DFT results

Calculations on W on Hf's site next to a vacancy of Hf in monoclinic HfO2 (space group P21/c) with DFT-HSE06 (remark: W_Hf–v_Hf(-4) may not be converged; W_Hf–v_Hf can rearrange into a lower defect) yield a magnetic moment (q = -4) of 2 μ_B.